First-principles data

Crystal, Space group, Case, Functional, Remark, net magnetization [μ_B/atom], observed
VSn2PtSe8, P3m1, +0.8% uniaxial strain along [0001], r²SCAN+rVV10, -, 0.10, -
Pr2HfN2S2, I4/mmm, -, HSE06, -, 0.57, -
Mn2Pt3Pd3, P1, on the lattice of Mn2Pt3Ni3, MS-PBEl, -, 0.00, -
Pd6MnNiS8, P2/m, +1% uniaxial strain along [100], r²SCAN, -, 0.25, -
W8Co, I4/mmm, -, r²SCAN, doubtful: two programs disagree under PBEsol, 0.29, -
IrPdNi5, Imm2, -, GGA-PBEsol, -, 0.48, -
LiLa2RuO6, C2/m, -2.4% biaxial strain in the (001) plane, GGA-PBEsol, -, 0.30, -
C26H12Br4FeO2S12, C2/c, -1% biaxial strain in the (001) plane, r²SCAN, -, 0.09, -
TiMoS2Te2, P-6m2, on the lattice of HfMoS2Te2, LDA, -, 0.03, -
CrTi3C2N2, P-6m2, -, r²SCAN, -, 0.30, -
Fe2Si, P-62m, -, optB86b-vdW+SOC, -, 1.30, -
HMnOI, Pmc21, -2% biaxial strain in the (010) plane, r²SCAN, -, 0.00, -
Mn7InN2, P4/mmm, -, GGA-PBEsol, doubtful, 0.04, -
CaCuFeGe2, I-4m2, -, GGA-PBEsol, not the ground state, 0.42, -
TbCuAs2, P4/nmm, -, r²SCAN, -, 1.52, -
EuZnSbF, P4/nmm, -, v2-sregTM, -, 1.74, -
Fe3Al, I4/mmm, -3% biaxial strain in the (001) plane, r²SCAN, -, 1.78, unstrained Fe3Al (Fm-3m): saturation moment per atom = 1.3 μB
Co2Ru4Ni6Cu3, C2/m, -0.75% uniaxial strain along [010], r²SCAN, -, 0.47, -
Fe3Pd3Pt2Ni2, Pm, -, mBEEF, -, 1.25, -
Ca2FeNi3P4, P-4m2, -, r²SCAN, not the ground state, 0.25, -
TaNi3, Pm-3m, on the lattice of TaRh3, mBEEF, -, 0.25, -
Cs2LiCrH6, P-3m1, spins ferromagnetic, LDA+SOC, -, 0.30, -
Rb2MoOCl5, I4mm, -1% biaxial strain in the (110) plane, LDA, -, 0.11, -
fluorite-type AmO2, -, +1.5% biaxial strain in the (001) plane, GGA-PBEsol, -, 1.67, -
Ba3MnSb2O6, P-3m1, at 3 GPa, LDA, -, 0.37, -
HfZr3Co4, Pmmm, -, GGA-PBEsol, doubtful, 0.18, -
H8Mn3P2O12, P21/c, -, r²SCAN+rVV10, not the ground state, 0.60, -
Fe3Zn, Immm, -, GGA-PBEsol, -, 1.64, -
NiRhF6, R-3, on the lattice of GeRhF6, GGA-PBEsol, -, 0.37, -
Sc2MnNi3, Cmmm, +1.6% uniaxial strain along [001], GGA-PBEsol, -, 0.66, -
VCo, Pm-3m, +3% uniaxial strain along [111], r²SCAN+SOC, -, 0.98, -
NpPd2Ge2, I4/mmm, -, HSE06, -, 0.86, -